DFT results

| Crystal | Theory | Work of separation [J/m²] | Shortest distance across [Å] | Interface dipole [eV] |
|---|---|---|---|---|
| Pmc2_1 AlGaN2 (100) [wurtzite (11-20)]/Pna2_1 CdP2 (100) stack | r²SCAN+rVV10 | 0.971 | 2.35 | 0.390 |